Simulation summary

bare monoclinic HfO2(-111), surface O atom (bonded to 2 Hf, and to Mo of the adsorbate; 0.2 Å above the adsorbate-free surface's top heavy atom) beside the adsorbed product of the step MoO2Cl2 → MoO2Cl* + Cl*, coverage 0.76 per nm² by r²SCAN ΔSCF on r²SCAN+rVV10 geometries (remark: its lab check passed, but had no case like this; the product may have lower forms) -> O 1s core-level binding energy (CLBE, from the surface's pre-adsorption vacuum level, aligned to one measured peak) 536.51 eV, O 1s relative binding energy (substrate line set to zero) 1.03 eV, ΔBE_initial(O 1s) vs. substrate peak 1.27 eV, final-state component of the O 1s CLS (referenced to the substrate line) -0.24 eV
TiN(001)/a-HfO2/a-SiO2/TiN(001) with 1.7 nm⁻² of excess O, O atom (bonded to 1 Al at 1.86 Å and 2 Hf at 2.07 to 2.09 Å; bonded to the added Al; 1.9 Å into the amorphous HfO2 from the electrode's outer plane) at Al on Ti's site (in the electrode's outer plane against the amorphous HfO2) in a stack by r²SCAN ΔSCF (remark: atoms' shifts narrowly missed their lab check; one small model of the interface; the oxide's binding energies are probably too high) -> oxygen 1s photoelectron binding energy Eb below the Fermi level, calibrated to one experimental reference line 530.76 eV
α-cristobalite SiO2 (101) with silanol number αOH = 4.9 nm⁻² (single silanols), O atom (in Cl3HMoO; bonded to H and Mo; accepting an H bond from O, donating an H bond to O) of the adsorbed product of the step O-MoCl4* + H2O → O-MoCl3(OH)* + HCl (earlier: MoCl5 binds at O-H and loses Cl as HCl), areal coverage of 0.61 per square nanometer by r²SCAN ΔSCF on r²SCAN+rVV10 geometries (remark: its lab check passed, but had no case like this; the product may have lower forms) -> O 1s core-level binding energy (CLBE, from the surface's pre-adsorption vacuum level, aligned to one measured peak) 537.79 eV, O 1s relative binding energy (substrate line set to zero) -0.18 eV, ΔBE_initial(O 1s) vs. substrate peak 0.88 eV, final-state component of the O 1s CLS (referenced to the substrate line) -1.06 eV
hydroxylated α-Al2O3(0001), with 15.3 bridging OH per nm², surface O atom (bonded to H and 2 Al, and to Hf of the adsorbate; donating 2 H bonds to O; level with the adsorbate-free surface's top heavy atom; O-Al 1.91 to 2.02 Å, O-adsorbate Hf 2.18 Å) beside the adsorbed product of the step O-H* + HfI4 → O-HfI3* + HI, coverage 0.73 per nm² by r²SCAN ΔSCF on r²SCAN+rVV10 geometries (remark: its lab check passed, but had no case like this; the product may have lower forms) -> O 1s core-level binding energy (CLBE, from the surface's pre-adsorption vacuum level, aligned to one measured peak) 536.27 eV, O 1s relative binding energy (substrate line set to zero) 2.03 eV, ΔBE_initial(O 1s) vs. substrate peak 1.82 eV, final-state component of the O 1s CLS (referenced to the substrate line) 0.21 eV
Ru(0001), with a quarter layer of O in hcp hollows (2×2), surface O atom (bonded to 3 Ru, and to Ta of the adsorbate; 0.1 Å above the adsorbate-free surface's top heavy atom) beside intact adsorbed TaCl5, coverage 0.99 per nm² by PBEsol ΔSCF on r²SCAN+rVV10 geometries (remark: its lab check passed, but had no case like this) -> binding energy of the O 1s photoemission line (zero at the Fermi level, calibrated using one measured line) 531.30 eV
metal-insulator-metal stack (amorphous Al2O3, Mo(110) electrodes, O excess of 6.2 atoms/nm²), O atom (bonded to 2 Al at 1.70 to 1.85 Å and 1 Mg at 1.98 Å; bonded to the added Mg; 3.3 Å into the amorphous Al2O3 from the electrode's outer plane) at Mg on Al's site (2.5 Å into the amorphous Al2O3 from the electrode's outer plane) in a stack by LAK ΔSCF on r²SCAN geometries (remark: atoms' shifts narrowly missed their lab check; one small model of the interface; the stack has a lower, rebuilt form; the oxide's binding energies are probably too high) -> oxygen 1s photoelectron binding energy Eb below the Fermi level, calibrated to one experimental reference line 530.53 eV
gaseous tetrakis(tert-butoxo)tin (Sn(OtBu)4), O atom (bonded to C and Sn; one of 4 alike), isolated, in vacuum by HSE06 ΔSCF on r²SCAN+rVV10 geometries -> O 1s core-electron binding energy (CEBE) relative to vacuum after calibration to a single measured line 536.45 eV, XPS chemical shift of O 1s vs. O bonded to 2 H in H2O(g) -3.45 eV
(2×2) phase of fcc-site O on Ir(111) at 1/4 ML coverage, O atom (bonded to C, and to Ir of the surface) of intact adsorbed Mo(CO)6, areal coverage of 0.98 per square nanometer by RPBE ΔSCF on r²SCAN+rVV10 geometries (remark: its lab check passed, but had no case like this; partly dissociated, with a bond stretched by over 18%; at best metastable, as a reacted form is lower; a bond of the surface opens) -> binding energy of the O 1s photoemission line (zero at the Fermi level, calibrated using one measured line) 531.68 eV
pristine GaAs(110), O atom (in O2; bonded to O, and to As and Ga of the surface) of reacted O3 (split into O2 (on As and Ga) and O (on Ga)), areal coverage of 0.74 per square nanometer by PBEsol ΔSCF on r²SCAN+rVV10 geometries (remark: its lab check passed, but had no case like this; other products may be lower; less sure, as electrons probably drifted into a level that the hole pulls down) -> O 1s core-level binding energy (CLBE, from the surface's pre-adsorption vacuum level, aligned to one measured peak) 537.55 eV
bare (110)-oriented molybdenum surface, O atom (in C10H14CuO4; bonded to C, and to 2 Mo of the surface; O-C 1.45 Å, O-surface Mo 2.10 to 2.18 Å) of the adsorbed product of the step Cu(acac)2 → Cu(acac)* + acac*, areal coverage of 0.89 per square nanometer by RPBE ΔSCF on r²SCAN+rVV10 geometries (remark: its lab check passed, but had no case like this; the product may have lower forms) -> binding energy of the O 1s photoemission line (zero at the Fermi level, calibrated using one measured line) 531.11 eV
Si(100)-(2×1), with one Cl on each dimer atom, O atom (in C2H4O; bonded to C, and to Si of the surface) of reacted MeCHO (inserted into a surface Si-Si bond), coverage 0.85 per nm² by HSE06 ΔSCF on r²SCAN+rVV10 geometries (remark: other products may be lower) -> O 1s core-level binding energy (CLBE, from the surface's pre-adsorption vacuum level, aligned to one measured peak) 537.18 eV
hydroxylated hexagonal La2O3(0001) (10.0 OH/nm²), surface O atom (bonded to 3 La, and to Mo of the adsorbate; 0.7 Å below the adsorbate-free surface's top heavy atom) beside the adsorbed product of the step O-H* + MoO2Cl2 → O-MoO2Cl* + HCl, areal coverage of 0.83 per square nanometer by r²SCAN ΔSCF on r²SCAN+rVV10 geometries (remark: its lab check passed, but had no case like this; one of several forms of this termination; the surface is metastable, as it has a lower form; the product may have lower forms; a little less sure, as it converged slowly) -> O 1s core-level binding energy (CLBE, from the surface's pre-adsorption vacuum level, aligned to one measured peak) 534.07 eV